AgKO₂S₂Zn₃ (space group No. 8) / DFT (r2SCAN) / highest Γ-point phonon frequency of the simulation cell 553.8 1/cm